First-principles data

r²SCAN ΔSCF on r²SCAN+rVV10 geometries predicts that an O atom (in OH; bonded to H, and to 2 Cu of the surface) of reacted H2O2 (split into 2 × OH (on Cu)) on bare Cu(111) (coverage 1.14 per nm²) (remark: not checked against measurements; other products may be lower) has a shift in oxygen 1s binding energy from that of oxygen bonded to hydrogen and oxygen in H2O2 vapour, once the work function of the surface without the adsorbate is added of -5.49 eV, an initial-state part of the O 1s shift (relative to O bonded to H and O in gaseous H2O2, after adding the adsorbate-free surface's work function) of -1.07 eV and a final-state (screening) part of the O 1s shift (relative to O bonded to H and O in gaseous H2O2, after adding the adsorbate-free surface's work function) of -4.42 eV.
r²SCAN ΔSCF gives Sn on In's site next to interstitial O in InGaZnO4 in P2/m (Ga and Zn ordered in rows, charge +1, on the In site with 6 O at 2.15 to 2.21 Å and the O site with 1 Ga at 1.94 Å and 3 In at 2.21 to 2.23 Å, atom: O with 1 O at 1.45 Å, 1 Ga at 1.91 Å and 1 In at 2.18 Å, part of the defect) (remark: such values missed their lab check) an O 1s core-level shift with respect to the site-averaged pristine bulk value of 2.25 eV, an O 1s BE shift due to initial-state effects, relative to the pristine bulk value averaged over O sites of 1.86 eV and a core-hole screening component of the O 1s XPS chemical shift with respect to the mean over oxygen sites in the defect-free crystal of 0.39 eV.
r²SCAN ΔSCF gives an O atom (neighbours In at 2.05 Å (which has 4 O), In at 2.11 Å (6 O), In at 2.13 Å (4 O); 2.97 Å from the defect) at an O vacancy holding one H (charge -1; as H on metal; the missing O was bonded to 2 In and 1 Ga; nearest metals In at 2.0 Å, In at 2.0 Å, In at 3.4 Å, In at 3.4 Å and In at 3.5 Å) in amorphous In-Ga mixed oxide with a molar In-to-Ga ratio of 3:1 (remark: not checked against measurements; a learned potential made the glass; metals trap two of the electrons, and in HSE06 such forms are almost never as stable as charge +1; without the cell's charged background, about 0.2 eV higher per unit of positive charge) an O 1s core-level shift (CLS) from the mean O binding energy in the pristine film of -0.68 eV.
PBEsol ΔSCF on r²SCAN+rVV10 geometries predicts that an O atom (bonded to C, and to Hf of the surface) of intact adsorbed acetylacetone (enol) on surface-fluorinated (-111)-oriented monoclinic HfO2 (fluorine areal density 18.3 nm⁻²) (coverage 0.76 per nm²) (remark: not checked against measurements; the surface is metastable, as it has a lower form; a bond of the surface opens) has an O 1s core-electron binding energy (CEBE) shift referenced to O attached to C in an isolated Hacac molecule of 2.27 eV.